Simulation summary

DFT-PBEsol gives NiFe₂ in C2/m a DOS within ~0.2 eV of EF of 0.959 states/eV per atom, a near-EF spin polarization of -9.14 % and a largest single-site spin moment (m_max) of 2.444 Bohr magnetons.